Calculations on Re_C in diamond (carbon) (charge +1, spin 1, about Td symmetry, nucleus: C with 4 C at 1.54 to 1.56 Å, 2.97 Å from the atom with the most spin, mean of 12 alike) with r2SCAN on HSE06 geometries (remark: in a test radical the isotropic part was over 25% off the all-electron value) yield an isotropic ¹³C hyperfine coupling a of -0.93 MHz and an axial ¹³C hyperfine coupling b (A∥ = a + 2b) of 0.66 MHz.

Calculations on a complex of substitutional sulfur on the carbon site and substitutional vanadium on the silicon site in 4H-carborundum (4H polytype, charge 0, spin 3/2, on the quasi-cubic site of C and the quasi-cubic site of Si, about Cs symmetry, nucleus: C with 3 Si at 1.81 to 1.83 Å and 1 V at 2.02 Å, 2.02 Å from the atom with the most spin) with hybrid DFT (HSE06) yield an isotropic ¹³C hyperfine coupling a of -9.36 MHz, an axial ¹³C hyperfine coupling b (A∥ = a + 2b) of -0.94 MHz, a net spin on the atom (in its Voronoi cell) of 0.020 electrons, a net s spin on the atom (in its PAW sphere) of -0.005 electrons and a net p spin on the atom (in its PAW sphere) of -0.018 electrons.